Formula  Symmetry  System  expt.  Functional  Remark  Result
KZnP  P63/mmc, hexagonal  temperature: 300  -  r²SCAN+rVV10  -  maximum directional lattice thermal conductivity at 300 K from the Boltzmann transport equation with r2SCAN 8.93 W/m·K; directionally averaged lattice thermal conductivity κ_l at 300 K for a monoisotopic composition (Peierls–Boltzmann equation, r2SCAN) 7.32 W/m·K; τ_4ph⁻¹/τ_tot⁻¹ for heat-carrying modes (r2SCAN-BTE, T = 300 K) 21.0 %; κ-weighted median phonon MFP (r2SCAN, BTE, 300 K) 22.1 nm; aa component of the lattice thermal conductivity tensor at 300 K (BTE with r2SCAN force constants) 8.93 W/m·K; r2SCAN lattice thermal conductivity κ_L in the b direction at 300 K from the phonon Boltzmann equation 8.93 W/m·K
Y2CF2  P-3m1, trigonal  -  -  r²SCAN  -  density 5.15 g/cm3; formation energy with respect to competing phases -105 meV atom⁻¹; energy of cohesion 6.23 eV/atom
GaVO4  C2221  element: V  -  harmonic phonons in HSE06 (as a correction to r²SCAN's)  relaxed again to a volume 12% larger than its try's  lowest ω_opt(Γ) from HSE06 (< 0 if imaginary) -21 1/cm; highest Γ-point phonon frequency without LO-TO splitting (HSE06) 1062 1/cm; lowest phonon frequency at cell-doubling wavevectors (HSE06, negative if imaginary) 8 1/cm; minimum phonon frequency ω_min from the HSE06 hybrid functional (negative if imaginary, otherwise 0) -21 1/cm; maximum phonon frequency (HSE06) 1068 1/cm
ThHg2  P63/mmc, hexagonal  -  -  r²SCAN  -  total magnetic moment per atom 0.0 μB per atom
W5B4C  P-4m2, tetragonal  -  -  r²SCAN  -  formation energy -0.3 eV/atom
LaFe6Pd2TlSb24  P2, monoclinic  -  -  PBEsol  -  volume per atom 22 A^3/atom
Be4SeO7  F-43m, cubic  temperature: 300  -  Boltzmann equation in r²SCAN  -  avg. lattice thermal conductivity (LTC) at 300 K with the r2SCAN meta-GGA 50.4 W/m·K; lattice contribution to the thermal conductivity along the least conducting axis at 300 K, calculated by solving the BTE with the r²SCAN functional 50.37 W/m·K; anisotropy factor κ_lat(max)/κ_lat(min) at T = 300 K from the BTE with the r2SCAN meta-GGA 1.00; average relative linewidth ⟨Γ/ω⟩ at 300 K from the r2SCAN phonon Boltzmann equation 0.52 %; fractional contribution of intermode tunnelling to κ_ph at T = 300 K from the phonon Boltzmann equation in r2SCAN 2.39 %
Ti4NbN4  P3m1  -  -  r²SCAN  -  volume per atom 11 A^3/atom
LiZnAlAs2  P-4m2, tetragonal  -  -  HSEsol  -  formation energy -0.6 eV/atom
Al2SbAs  P-4m2, tetragonal  -  -  r²SCAN+rVV10  -  total magnetic moment per atom 0.0 μB per atom
PbI2  P63/mmc, hexagonal  -  PbI2 (2H, P-3m1): band gap 2.55 eV (series limit of Wannier exciton lines, optical absorption); PbI2 (hexagonal, P-3m1): density 6.097 g/cm³ (powder, 298 K, X-ray diffraction)  HSE06+D3  -  calculated minimum vertical gap between the valence and conduction bands 2.88 eV; density 6.41 g/cm3; formation energy with respect to competing phases 83 meV atom⁻¹
La2VO5  Pnma  -  -  r²SCAN+U  -  formation energy -3.4 eV/atom
Hf2O3Se  P21, monoclinic  -  -  r²SCAN+rVV10  -  shear modulus 49 GPa; E 131 GPa
ScAlCO  P-3m1, trigonal  -  -  HSE06  -  HSE06 minimum same-k energy spacing from the lowest conduction band to the next near the conduction band minimum (up to 5 eV) 0.15 eV; limited conduction-band DOS effective mass from HSE06 1.92 mₑ
Sr2HfO4  P42/ncm, tetragonal  -  -  HSE06  -  calculated minimum vertical gap between the valence and conduction bands 5.49 eV; calculated band gap with SOC 5.41 eV
Cs7Ag4  C2/m, monoclinic  -  -  r²SCAN  -  total magnetic moment per atom 0.0 μB per atom
Nb4MoGaAl2  I4/mcm, tetragonal  spin-orbit: if heavy  -  isotropic Eliashberg theory in r²SCAN  -  superconducting transition temperature from isotropic Eliashberg theory 7.6 K
Cd2GaF7  Pnma, orthorhombic  -  -  G0W0 from r²SCAN  -  calculated minimum direct gap minus fundamental gap from G0W0, excluding exciton binding 0.08 eV
Mo2O3  R-3c  -  -  r²SCAN+U  -  volume per atom 12 A^3/atom
HfTiSi  P-62m, hexagonal  -  -  r²SCAN  -  volume per atom 17 A^3/atom
chalcopyrite CuGaTe2  -  temperature: 300, carriers: holes, doping: 19  -  AMSET in r²SCAN with spin-orbit coupling  -  S (AMSET, p = 10¹⁹ cm⁻³, T = 300 K) 244 uV/K
TaV3O6  R3, rhombohedral  temperature: 300, grain: 50  -  Boltzmann equation in r²SCAN+U  without scattering by spins  r2SCAN+U BTE lattice thermal conductivity κ_lat at 300 K, averaged over x, y and z 14.41 W/m·K; lattice thermal conductivity along the least conductive direction at 300 K (BTE, r2SCAN+U) 13.88 W/m·K; lattice thermal conductivity anisotropy κ_max/κ_min at 300 K (r2SCAN+U, BTE) 1.11; average κ_lat (r2SCAN+U, 300 K, grain size 50 nm) 5.2 W/m·K
BiInSe  Pnma  -  -  r²SCAN+rVV10  -  incompressibility 29 GPa
trirutile Ta2VO6  -  temperature: 300  -  r²SCAN+U  without scattering by spins  lattice thermal conductivity along the most conductive direction at 300 K (BTE, r2SCAN+U) 10.29 W/m·K; κ_l,avg (300 K, isotopically pure, BTE, r²SCAN+U) 9.92 W/m·K; κ_L along a at 300 K (BTE, r2SCAN+U) 10.29 W/m·K; r2SCAN+U phonon thermal conductivity in the b direction at 300 K from the Boltzmann transport equation 10.29 W/m·K; lattice thermal conductivity along the c axis at 300 K (BTE, r2SCAN+U) 9.15 W/m·K